GeNaO$_{5}$Ta (C2/c) was studied in PBE, where its mass density equals 5.52 g/cc, its energy relative to competing phases equals -24 meV per atom and its cohesive energy (E$_{coh}$) equals 5.85 eV/atom. O$_{8}$Th$_{3}$U (Cmmm) was studied in r2SCAN (remark: the magnetic order is undecided), where its maximum local moment m$_{max}$ equals 1.73 μB, its magnetisation μ$_{0M}$ equals 0.13 T and its energy advantage of parallel spin alignment over the best alternative arrangement equals 0.0 meV per magnetic atom.